First-principles data

silicon (Si), $\mathrm{Fe_{i}}$-$\mathrm{H_{i}}$ complex, charge +2, spin 3/2, about Cs symmetry, nucleus: Si with 4 Si at 2.35 to 2.41 Å and 1 Fe at 2.77 Å, 2.77 Å from the atom with the most spin, mean of 2 alike; r2SCAN on HSE06 geometries (remark: the isotropic part lacks core polarization); isotropic ²⁹Si hyperfine coupling a: -4.48 MHz; axial ²⁹Si hyperfine coupling b (A∥ = a + 2b): -0.54 MHz
4H-silicon carbide, $\mathrm{Cl_{C}}$-$\mathrm{H_{i}}$ complex, 4H polytype, charge -1, spin 1/2, on the hexagonal site of C, about C1 symmetry, nucleus: Si with 4 C at 1.89 to 1.91 Å and 1 Si at 2.64 Å, 2.64 Å from the atom with the most spin; PBEsol on HSE06 geometries (remark: rough, as it's sensitive to the k-mesh; the isotropic part lacks core polarization); isotropic ²⁹Si hyperfine coupling a: -3.04 MHz; axial ²⁹Si hyperfine coupling b (A∥ = a + 2b): -1.68 MHz